compound	space group	system	theory	result
ordered Ba1.5Ca0.5Sn	Ibam, no. 72	at 600 K	r²SCAN	grain-interior phonon thermal conductivity parallel to a at 100 nm grain size 0.37 W/m·K; κL ∥ b (within one 100 nm grain) 0.42 W/m·K; intragrain lattice thermal conductivity along c for a grain size of 100 nm 0.52 W/m·K
CsRb2PdF5	P4/mbm	-	r²SCAN	average frequency weighted by the Cs partial VDOS 53 cm⁻¹; average frequency weighted by the Rb partial VDOS 91 cm⁻¹; average frequency weighted by the Pd partial VDOS 188 cm⁻¹; average frequency weighted by the F partial VDOS 242 cm⁻¹